DFT results

Crystal, Symmetry, Method, Unit-cell edge length a [Å], c [Å], Mass per unit volume [g/cc], Mean nearest-neighbor separation [Å]
TaNbCN, "R3m, no. 160", DFT-PBE, 3.154, 15.51, 11.19, 2.196